Calculated properties

crystal, symmetry, method, resistivity temperature coefficient α at 300 K [% per K], electrical resistivity at 77 K [uOhm cm], 8 nm wire resistivity at 300 K along the best of three axes [uOhm cm], current-weighted electron mean free path at 300 K [nm], Drude relaxation time at 300 K [fs], "κe (Wiedemann–Franz, 300 K) [W/m·K]"
tetragonal strontium magnesium iridium silicide (SrMgIr2Si), "P4/nmm, no. 129", PBEsol + SOC, 0.37, 2.9, 24, 16, 28, 40
tetragonal Ta-W compound TaW7, "P4/mmm, no. 123", PBEsol + SOC, 0.37, 0.78, 21, 24, 23, 120
tetragonal lanthanum silver antimonide (LaAgSb2), "P4/nmm, no. 129", PBEsol + SOC, 0.35, 5.7, 46, 9.5, 11, 26
hexagonal Zr5CSb3, "P63/mcm, no. 193", DFT-r2SCAN, 0.38, 24, 110, 1.9, 6.2, 4.6
orthorhombic Ba-Pt-Al compound BaPt2Al5, "Immm, no. 71", DFT-r2SCAN, 0.35, 5.4, 33, 8.3, 7.8, 26
InBi, P4/nmm, DFT-r2SCAN, 0.34, 11, 66, 9.1, 9.5, 15
orthorhombic Zr-Ga compound ZrGa2, "Cmmm, no. 65", DFT-r2SCAN, 0.36, 3.2, 31, 9.4, 13, 35
C14 Ir2Mg, -, DFT-r2SCAN, 0.35, 7.1, 46, 3.5, 6.4, 20
L12 Ir3Zr, "Pm-3m, no. 221", PBEsol + SOC, 0.36, 1.8, 23, 9.2, 13, 63
tetragonal platinum lead silicide (Pt5PbSi), "P4/mmm, no. 123", PBEsol + SOC, 0.35, 6.8, 48, 15, 28, 23
SrNi2Si, Pmmn, DFT-r2SCAN, 0.38, 1.4, 12, 17, 28, 70
monoclinic titanium niobium carbide (Ti2NbC), "C2/m, no. 12", DFT-r2SCAN, 0.37, 6.8, 31, 2.8, 6.3, 17
orthorhombic hafnium titanium nitride (HfTi2N3), "Immm, no. 71", DFT-r2SCAN, 0.41, 2.5, 28, 3.3, 4.3, 32
cubic Au-Al compound Au4Al, "P213, no. 198", DFT-r2SCAN, 0.34, 11, 74, 5.2, 7.3, 15
ZrPtAl, P-62c, PBEsol + SOC, 0.36, 28, 79, 2.7, 9.9, 4.7
hexagonal La-Pt-In compound LaPtIn, "P-62m, no. 189", PBEsol + SOC, 0.34, 14, 57, 3.8, 8.7, 11